Simulation summary

When Cd3HgSSe3 (space group Pm) is calculated with HISS, the m_h* (harmonic average over directions) is 0.311 m_0 and the mixing energy relative to Cd4SSe3 and Hg4SSe3 in the Pm structure is 5.888 meV/atom.